DFT results

Q: What does rev-vdW-DF2 give for HCOO(ads) on Mo(321) with an initial acetylacetonate coverage of 1.8 per nm² (1.67 nm² cell, acac: acetylacetonate) (remark: the layer has a lower arrangement that the search missed)?
A: The nearest-neighbour O_ads–Mo_surf distance is 2.15 Å, the nearest-neighbour C_ads–Mo_surf distance is 2.31 Å, the max. O-C bond length (adsorbate) is 1.39 Å and the C–H bond length in the adsorbate is 1.10 Å.